Calculated properties

Task: estimate the r²SCAN+rVV10 shifted to the HSE06 gap result for C$_{11}$H$_{10}$N$_{2}$O$_{2}$S$_{2}$ [P-1].
Answer: onset of direct absorption at 1 per μm 3.37 eV, calculated onset above band gap 0.11 eV, onset of direct absorption at 10 per μm 3.45 eV, direct absorption at 589 nm 0.00 per μm and efficiency of an ideal solar cell 0.5 μm thick by direct absorption 1.8 %

Q: What does r²SCAN+rVV10 shifted to the HSE06 gap give for K2LaSmSe4 [P2/m] (remark: 4f levels left out)?
A: The onset of direct absorption at 1 per μm is 3.23 eV, the calculated onset above band gap is 0.45 eV, the onset of direct absorption at 10 per μm is 3.41 eV, the direct absorption at 589 nm is 0.00 per μm and the efficiency of an ideal solar cell 0.5 μm thick by direct absorption is 2.5 %.

Task: estimate the r²SCAN shifted to the HSE06 gap result for akdalaite (Al$_{5}$O$_{7}$(OH)).
Answer: onset of direct absorption at 1 per μm 7.29 eV, calculated onset above band gap 0.34 eV, onset of direct absorption at 10 per μm 8.30 eV, direct absorption at 589 nm 0.00 per μm and efficiency of an ideal solar cell 0.5 μm thick by direct absorption 0.0 %

Q: What does r²SCAN+rVV10 shifted to the HSE06 gap give for C$_{16}$H$_{9}$ClO$_{4}$ [P-1]?
A: The onset of direct absorption at 1 per μm is 3.75 eV, the calculated onset above band gap is 0.05 eV, the onset of direct absorption at 10 per μm is 3.88 eV, the direct absorption at 589 nm is 0.00 per μm and the efficiency of an ideal solar cell 0.5 μm thick by direct absorption is 0.4 %.